At the r2SCAN+rVV10 level, BiMn2NU (space group P21/m, No. 11) (remark: the magnetic order is undecided) shows a maximum local magnetic moment of 3.80 μB, a volume magnetization μ0M of 0.00 T, a modulus of the electron spin polarization P(EF) of 0.0 % and an energy gain of the FM state over the most stable alternative spin configuration of -57 meV per magnetic atom. According to r2SCAN+U, NbO4V (space group Cmmm, No. 65) has a maximum local magnetic moment of 1.52 μB, a volume magnetization μ0M of 0.00 T and an energy gain of the FM state over the most stable alternative spin configuration of -9 meV per magnetic atom. At the r2SCAN level, BaCo2(PO4)2 (space group R-3) shows a maximum local magnetic moment of 2.56 μB and an energy gain of the FM state over the most stable alternative spin configuration of -158 meV per magnetic atom. According to r2SCAN+U+rVV10, ScMoIBr5 (space group Pmma) has a maximum local magnetic moment of 2.28 μB, a volume magnetization μ0M of 0.00 T and an energy gain of the FM state over the most stable alternative spin configuration of -119 meV per magnetic atom. According to PBE, Au2GdMg (space group P4/mmm, No. 123) has a maximum local magnetic moment of 6.98 μB, a volume magnetization μ0M of 0.00 T, a modulus of the electron spin polarization P(EF) of 0.0 % and an energy gain of the FM state over the most stable alternative spin configuration of -0.3 meV per magnetic atom. According to r2SCAN+U, F5OV2 (space group C2, No. 5) (remark: the magnetic order is undecided) has a maximum local magnetic moment of 1.16 μB, a volume magnetization μ0M of 0.35 T and an energy gain of the FM state over the most stable alternative spin configuration of 0.0 meV per magnetic atom. At the r2SCAN+U level, O4TcV (space group I41md, No. 109) (remark: the magnetic order is undecided) shows a maximum local magnetic moment of 1.59 μB, a volume magnetization μ0M of 0.74 T, a modulus of the electron spin polarization P(EF) of 100 % and an energy gain of the FM state over the most stable alternative spin configuration of 0.0 meV per magnetic atom. At the r2SCAN+U level, Mg2CrRuO6 (space group R3) shows a maximum local magnetic moment of 2.31 μB, a volume magnetization μ0M of 0.00 T and an energy gain of the FM state over the most stable alternative spin configuration of -105 meV per magnetic atom. At the r2SCAN level, CeNi5Si3 (space group Cmcm, No. 63) (remark: the magnetic order is undecided) shows a maximum local magnetic moment of 0.89 μB, a volume magnetization μ0M of 0.00 T, a modulus of the electron spin polarization P(EF) of 0.0 % and an energy gain of the FM state over the most stable alternative spin configuration of -4 meV per magnetic atom. At the r2SCAN level, Na2AcCmPo4 (space group I-4m2, No. 119) shows a maximum local magnetic moment of 6.89 μB, a volume magnetization μ0M of 0.00 T and an energy gain of the FM state over the most stable alternative spin configuration of -4 meV per magnetic atom. According to r2SCAN+U, Cs2MnCl5 (space group P4/mmm) has a maximum local magnetic moment of 3.78 μB, a volume magnetization μ0M of 0.00 T and an energy gain of the FM state over the most stable alternative spin configuration of -43 meV per magnetic atom. At the r2SCAN+U level, GeNiO3 (space group R3c, No. 161) shows a maximum local magnetic moment of 1.68 μB, a volume magnetization μ0M of 0.00 T and an energy gain of the FM state over the most stable alternative spin configuration of -2 meV per magnetic atom.